DFT results

gas-phase reaction Ta(tBu)F4 → TaHF4 + Me2C=CH2; r2SCAN-D4//PBE0-D3(BJ) (remark: not checked against measurements); ΔH^‡(298 K), single step: 128.1 kJ/mol
indium zinc oxide (amorphous, 1 In per 3 Zn), O atom (bonded to 1 In and 3 Zn at 1.92 to 2.20 Å) (the lower in coupling of 2 such), defect-free quenched configuration #3; r2SCAN with semicore states (remark: such values missed their lab check; a learned potential made the glass); ¹⁷O NMR quadrupolar coupling parameter C_Q: 2.04 MHz
electron-induced dipolar dissociation of gaseous B(SiH₃)₂ into B(SiH₃)⁺ and SiH₃⁻; B2GP-PLYP-D3(BJ)//ωB97X-D3(BJ) (remark: not checked against measurements); reaction threshold energy from thermochemistry at 0 K: 10.19 eV
SiC (F-43m), slip by 1/2[1-10] on (111), in the shuffle set, with 10×10²⁰ free electrons per cm³; HSE06 on r2SCAN geometries (remark: not checked against measurements); γ_usf, relaxed parallel as well as perpendicular to the slip plane: 3794 mJ/m²
monoclinic Ga₂O₃, substitutional C on the O site (C_O), 3-fold Ga-coordinated O site, mean distance 1.91 Å, total magnetic moment 0 μB for q = +4 and 1 μB for q = +3, metastable configuration for q = +4; HISS (remark: it has rearranged away from the named sites; one charge is never the lowest (negative U); an unsure charge correction; the host also self-traps holes; such barriers missed their lab check, and real ones can be far lower); classical hole capture barrier at charge +3 from the configuration coordinate diagram: 0.23 eV; nonradiative hole capture barrier in the Marcus approximation, charge state +3 before capture: 0.22 eV
monoclinic IGZO (No. 10), technetium dopant on a gallium site, no cation disorder, lowest-energy defect geometry at each charge; HSE06 hybrid DFT (remark: the supercell may bias an open shell's anisotropy; not checked against measurements); rate of change of the formation energy with equibiaxial tensile strain in (001), charge +2, Fermi level at the top of the valence band: 73 meV/%; dE_f/dε (uniaxial stress ∥ [100], tensile ε > 0, q = +2, EF = E_VBM): 4 meV/%
GeMe4 adsorbed on hydroxylated α-Al2O3(0001), with 15.3 bridging OH per nm², molecular adsorption, coverage 0.73 nm⁻²; rev-vdW-DF2//r2SCAN+rVV10 (remark: not checked against measurements); ΔE_ads (negative means binding): -0.39 eV
gaseous NbO(NH2), name: amidooxoniobium; r2SCAN-D4//ωB97X-D3(BJ) (remark: not checked against measurements); ionisation energy (vertical): 7.09 eV; adiabatic IP: 6.85 eV; EA (vertical): 0.75 eV
NH3 adsorbed on α-cristobalite SiO2(101) with 4.9 Si-CH3 per nm², coverage 0.61 per nm², intact; ωB97M-V//r2SCAN+rVV10 (remark: not checked against measurements); ΔE_ads (negative means binding): -0.28 eV
clean Cu(111), reaction HfCl4 → HfCl3* + Cl* at a full inhibitor layer of 1,3-dimethylimidazol-2-ylidene (bound by IMe → C5H7N2* + ½ H2; 3.4 per nm²), less one molecule per cell,, 1.48 nm² supercell; r2SCAN+rVV10 (remark: not checked against measurements; the inhibitors move aside, over an unknown barrier); ETS − E(separated reactants): -0.94 eV; ΔE‡ (from the adsorbed state): 0.38 eV; change in transition-state energy due to the inhibitor (inhibited − uninhibited, most favorable site on each): 0.17 eV; ΔE, separated reactants → adsorbed products: -1.38 eV
ion-pair production in the gas phase (e + ZrOBr₂ → ZrOBr⁺ + Br⁻ + e); B2GP-PLYP-D3(BJ)//ωB97X-D3(BJ) (remark: not checked against measurements); reaction threshold energy from thermochemistry at 0 K: 8.33 eV
otherwise H-covered Si(001)-(2×1) with SB steps (rebonded), reaction Ge2H6(g) → Ge2H5* + H* (dissociative adsorption) at two neighbouring rebonded atoms at a step's foot (bare Si and bare Si), 4.73 nm² surface cell; RPBE//r2SCAN+rVV10 (remark: r2SCAN+rVV10 missed its lab check on barriers; the saddle may be that of another motion); transition-state energy relative to the adsorbed state: -0.08 eV; saddle-point energy relative to the separated reactants: 0.00 eV; backward reaction barrier: 2.07 eV; overall reaction barrier, maximum energy rise from any state to a subsequent state: 0.07 eV